First-principles data

- rhombohedral SnSi8C [R3m]: BEEF-vdW formation enthalpy 0.3 eV atom⁻¹
- cubic perovskite BaFeO3, external pressure of 3 GPa: PET-OMat-S (machine-learned potential) (remark: without LO-TO splitting) highest phonon wavenumber at q = 0 (without LO–TO splitting) 443 cm^-1
- SnSi7C8 [R3m]: PBEsol (remark: without LO-TO splitting) highest phonon wavenumber at q = 0 (without LO–TO splitting) 939 cm^-1
- tetragonal ZnSnBi2 [I-42d]: PBEsol minimum optical phonon frequency ω_min at the Γ point (imaginary modes negative) 25.00 cm^-1